[r²SCAN] zinc(II) oxide (space group #156), neutral hydrogen interstitial defect (H_i), 30-atom host supercell: maximum change in position of a host atom = 0.632 Å
[r²SCAN] Co1 Cs2 Pd2 S4 (space group #69), neutral oxygen interstitial defect (O_i), 36-atom host supercell: maximum change in position of a host atom = 0.279 Å